Computed values

crystal	system	functional	d_min(H-Ru) [Å]	net Bader charge of the H solute atom [e]	additional expansion perpendicular to the boundary plane vs. the clean boundary [Å]
H solute at the (11-24)[1-100] STGB in hcp Ru	interstitial occupancy, solute areal density of 1.55×10¹⁴ cm⁻²	DFT-r2SCAN	1.89	-0.20	0.03